Simulation summary

| Crystal | Space group | Case | Functional | Surface energy [J/m²] |
|---|---|---|---|---|
| Rh6Ce2Ba | R-3m | (0001) facet, alternate slab termination | DFT-PBE | 0.61 |
| PtLaP | P63/mmc | (10-14) facet | DFT-r2SCAN | 1.02 |
| Cs2Cd2O3 | P21/m | (001) surface | r2SCAN+rVV10 | 0.35 |
| RhLaSi | P213 | (110) facet | DFT-r2SCAN | 1.35 |
| InPt2La | P63/mmc | (10-12) facet, alternate slab termination | DFT-r2SCAN | 1.08 |
| Bi3DyO6 | R-3 | (10-11) facet | DFT-r2SCAN | 0.45 |
| AlGa2Cu2 | P-3m1 | (0001) facet | DFT-r2SCAN | 0.79 |
| La2CaS3F2 | I4/mmm | (001) facet | DFT-r2SCAN | 0.40 |
| fluorite-type nickel disilicide | - | (110) facet, without spin polarization | r2SCAN+rVV10 | 1.44 |
| SrPdPb | Pnma | (101) surface | DFT-r2SCAN | 0.59 |
| HfAsTe | Immm | (011) facet | r2SCAN+rVV10 | 0.56 |
| PbSc3O | Pm-3m | (100) facet | DFT-r2SCAN | 0.90 |